Calculated properties

Within transition-state theory on PBEsol, a single Cu adatom at an A step (with a square microfacet), with W in every second site of its edge, of Cu(111) (remark: the same calculation in r2SCAN+rVV10 missed its lab check on barriers; the added element's arrangement is assumed; the prefactor is assumed, and may be tenfold off; only a scale, as the barrier is under 3 kT) is found to have a step-edge exchange rate per path for adatom descent at 250 °C of 1.1e+11 s⁻¹ and a step-edge exchange rate per path for adatom descent at 400 °C of 2.2e+11 s⁻¹.